Calculations on orthorhombic VCaLiO₄ (I2₁2₁2₁, no. 24) with r²SCAN yield a calculated direct gap Eg^dir of 4.02 eV. With HSE06, we obtain for Ra3AsI3 (Pmmm) a calculated E_gap of 1.82 eV. Calculations on tetragonal AuBaTeF (P4/nmm, no. 129) with DD-r2SCANH with spin-orbit coupling yield an Eg^dir − Eg (DD-r2SCANH) of 0.00 eV. Calculations on CsKRuO4 (C2) with r²SCAN yield a formation enthalpy of -1.48 eV per atom. Calculations on orthorhombic Re₃CrB₂ (Fmm2, no. 42) with r²SCAN yield a formation enthalpy of -0.25 eV per atom. With r²SCAN, we obtain for tetragonal Ir₂SrLi₂O₇ (I4/mmm, no. 139) (remark: the magnetic order is undecided) a maximum atomic magnetic moment μ_max of 0.78 μB, a μ0M of 0.35 T, a magnitude of the spin polarisation of the Fermi-level density of states of 75 % and a ferromagnetic stabilization energy relative to the lowest competing magnetic order of 3 meV per magnetic atom. With r2SCAN+U+rVV10, we obtain for monoclinic VCuBr₄ (P2/c, no. 13) a maximum atomic magnetic moment μ_max of 1.94 μB, a μ0M of 0.15 T and a ferromagnetic stabilization energy relative to the lowest competing magnetic order of 1.4 meV per magnetic atom. With PBE, we obtain for monoclinic TiCrO₃F (Cc, no. 9) a calculated direct gap Eg^dir of 1.11 eV.